At the r2SCAN+rVV10 level, the reaction N-H* + MoF6 → N-MoF5* + HF on AlN(0001) with 75% of the surface Al atoms bearing NH2 and 25% bearing NH3 (1.00 nm² periodic slab model) (remark: this method missed its lab check on barriers; a lower path may exist; a proton moves first, over the path's highest saddle; the polar slab has an unscreened field) shows a transition-state energy of a proton's move on adsorption (relative to the separated reactants) of -0.07 eV.